Simulation summary

crystal  symmetry  theory  result
Mg2Pt2Ga  C2/c  DFT-r2SCAN  Pt-site Vzz -36.3 ×10²¹ V/m²; platinum electric field gradient (EFG) asymmetry parameter 0.50
Pt9CrHf2  P4/mmm  DFT-r2SCAN  Hf-site Vzz -1.36 ×10²¹ V/m²; Hf quadrupolar coupling constant CQ (absolute value) 111 MHz; Hf NQR frequency ν_NQR (highest line) 23.8 MHz
Hf3IrN  Cmcm  DFT-r2SCAN  Ir-site Vzz 40.8 ×10²¹ V/m²; iridium electric field gradient (EFG) asymmetry parameter 0.52; Ir quadrupolar coupling constant CQ (absolute value) 805 MHz; Ir NQR frequency ν_NQR (highest line) 420 MHz
Sr6PtAg5  Cmmm  DFT-r2SCAN  Pt-site Vzz 1.13 ×10²¹ V/m²; platinum electric field gradient (EFG) asymmetry parameter 0.25
Ca17Mg11Al  Cm  DFT-r2SCAN  Al-site Vzz 1.35 ×10²¹ V/m²; aluminum electric field gradient (EFG) asymmetry parameter 0.07; Al quadrupolar coupling constant CQ (absolute value) 4.78 MHz; Al NQR frequency ν_NQR (highest line) 1.43 MHz
PtZrHf  Pnma  DFT-r2SCAN  Pt-site Vzz 12.2 ×10²¹ V/m²; platinum electric field gradient (EFG) asymmetry parameter 0.43
SnPt2Sc2  C2/c  DFT-r2SCAN  Pt-site Vzz 32.9 ×10²¹ V/m²; platinum electric field gradient (EFG) asymmetry parameter 0.26
Sn4Au2Ca3  C2/m  DFT-r2SCAN  Au-site Vzz 22.7 ×10²¹ V/m²; gold electric field gradient (EFG) asymmetry parameter 0.38; Au quadrupolar coupling constant CQ (absolute value) 301 MHz; Au NQR frequency ν_NQR (highest line) 154 MHz